Calculated properties

formula  symmetry  system  functional  remark  result
monoclinic hafnia  -  W-S pair (W_Hf–S_O), most favourable atomic arrangement for each defect charge  HSE  the supercell may bias an open shell's anisotropy; not checked against measurements  lowest principal value of the elastic dipole (positive if it expands the crystal) (charge +1, Fermi level at the valence band top) 6.1 eV; middle principal value of the elastic dipole (positive if it expands the crystal) (charge +1, Fermi level at the valence band top) 12.0 eV; highest principal value of the elastic dipole (positive if it expands the crystal) (charge +1, Fermi level at the valence band top) 22.2 eV
wurtzite gallium(III) nitride  -  N-Sn pair (N_i–Sn_Ga), most favourable atomic arrangement for each defect charge  DD-r²SCAN  not checked against measurements  lowest principal value of the elastic dipole (positive if it expands the crystal) (charge 0) 13.9 eV; middle principal value of the elastic dipole (positive if it expands the crystal) (charge 0) 23.5 eV; highest principal value of the elastic dipole (positive if it expands the crystal) (charge 0) 24.5 eV
ordered Hf0.5Zr0.5O2  Pc  Y-C pair (Y_Zr–C_O), atomically ordered alloy, global-minimum geometry for each charge state q  r²SCAN  not checked against measurements  lowest principal value of the elastic dipole (positive if it expands the crystal) (charge +1, Fermi level at the valence band top) 7.9 eV; middle principal value of the elastic dipole (positive if it expands the crystal) (charge +1, Fermi level at the valence band top) 11.9 eV; highest principal value of the elastic dipole (positive if it expands the crystal) (charge +1, Fermi level at the valence band top) 21.1 eV
alpha-Al2O3  R-3c  Ge on Al's site next to a vacancy of Al, in its lowest form at each charge  r²SCAN  the spin is unsure; the supercell may bias an open shell's anisotropy; not checked against measurements  lowest principal value of the elastic dipole (positive if it expands the crystal) (charge 0) 3.4 eV; middle principal value of the elastic dipole (positive if it expands the crystal) (charge 0) 3.4 eV; highest principal value of the elastic dipole (positive if it expands the crystal) (charge 0) 8.8 eV